Calculated properties

a mean-field microkinetic model on RPBE//rev-vdW-DF2 (worse than guessing on published processes) run on thermal atomic layer deposition of RuAl from Ru3(CO)12 followed by AlH(CH3)2 on the mixed Al/Ru-terminated RuAl(110) surface, doses: 10 Pa for 2 s then 100 Pa for 10 s, with 5 s purges (remark: this model missed its lab check; growth from the precursor alone may be false; the model has no sink for the precursor's carbon, so any that stays limits growth; saturation is unsure, as dense layers rebuild the surface; no growth of RuAl, with solid C favoured; that may be false, as this functional puts deposition too far uphill) finished: net Al growth per cycle at 200 °C = 0.00 atoms/nm², net Ru growth per cycle at 200 °C = 0.00 atoms/nm², net Al growth per cycle at 300 °C = 0.0060 atoms/nm², net Ru growth per cycle at 300 °C = 0.00 atoms/nm², net Al growth per cycle at 400 °C = 0.00 atoms/nm², net Ru growth per cycle at 400 °C = 0.00 atoms/nm²